We ran DFT-PBEsol on TlSr$_2$BiO$_5$ (#71) and found that its formation energy is -1.8 eV per atom.

We ran RPA@r2SCAN on V$_2$PdAg (#123) and found that its formation energy is 0.1 eV per atom.

When AuInGeSe$_4$ (#82) is calculated with GAM, the formation energy is -0.2 eV per atom.

When KSrBi (P4/nmm) is calculated with PET-OMAD-S+D3(BJ) (machine-learned potential), the formation energy is -0.7 eV per atom.

We ran BEEF-vdW on Cu$_4$Ga (#121) and found that its formation energy is 0.2 eV per atom.

When B$_4$P$_3$Sb (#38) is calculated with DFT (LDA), the formation energy is -0.1 eV per atom.

We ran DFT-HSE06 on MgCdPt$_3$Si (#160) and found that its formation energy is -0.8 eV per atom.

When ordered In$_{0.8}$Ga$_{0.2}$P$_{0.8}$Sb$_{0.2}$ (#160) is calculated with DFT-r2SCAN, the formation energy is -0.3 eV per atom.

When HfZr$_2$S$_3$Se$_3$ (#146) is calculated with HSE06+D3(BJ) (remark: doubtful: it includes the strain energy of another functional's geometry), the formation energy is -1.7 eV per atom.

We ran PET-OMAD-S (machine-learned potential) on Sc$_6$PtS$_2$ (#189) and found that its formation energy is -1.1 eV per atom.

When ordered TlGaSe$_{1.5}$S$_{0.5}$ (#42) is calculated with DFT-r2SCAN, the formation energy is -0.7 eV per atom.

We ran DFT-PBEsol on Cr3B4 (Immm) and found that its formation energy is -0.5 eV per atom. Experiment gives Cr3B4 (Immm) a formation enthalpy of -281.2 kJ/mol (orthorhombic, 298 K).

When CaC4O4 (I41/amd) is calculated with BEEF-vdW, the formation energy is -1.3 eV per atom.

When Fe$_5$CoNi$_4$ (#65) is calculated with SevenNet-l3i5 (machine-learned potential), the formation energy is -0.1 eV per atom.

We ran PBE+U on RbB$_2$VO$_6$ (#31) and found that its formation energy is -2.6 eV per atom.

We ran DFT-HSE06 on Cr2Ni2AgAu3 (Fmmm) (remark: doubtful) and found that its formation energy is -0.1 eV per atom.

We ran r2SCAN+SOC on A15 V$_3$Al and found that its formation energy is -0.2 eV per atom.

We ran vdW-DF-cx on Pb$_2$W$_2$N$_5$ (#12) (remark: doubtful: it includes the strain energy of another functional's geometry) and found that its formation energy is -0.3 eV per atom.

When ZrNbZn6 (Cmmm) (Cmmm order) is calculated with DFT-PBEsol, the formation energy is -0.2 eV per atom.

When Cr$_4$WC$_4$N (#166) is calculated with TM (remark: doubtful: it includes the strain energy of another functional's geometry), the formation energy is 0.0 eV per atom.

We ran DFT-HSE06 on Li2Ba2AsBi (Ama2) and found that its formation energy is -1.1 eV per atom.

When Ge$_{13}$C (#44) is calculated with DFT-PBEsol, the formation energy is 0.2 eV per atom.

When HfWSi (#189) is calculated with DFT-PBEsol, the formation energy is -0.6 eV per atom.

When PdNO$_2$F$_6$ (#65) is calculated with rev-vdW-DF2, the formation energy is -0.9 eV per atom.